Computed values

α-aluminum(III) oxide (space group R$\bar{3}$c), substitutional Fe on the Al site, charge -1, spin 2, about C1 symmetry, nucleus: Al with 6 O at 1.82 to 1.99 Å, 3.16 Å from the atom with the most spin by PBEsol on HSE06 geometries (remark: the isotropic part lacks core polarization) => ²⁷Al isotropic hyperfine coupling constant 2.35 MHz, ²⁷Al anisotropic hyperfine constant b (A∥ = a + 2b) 0.66 MHz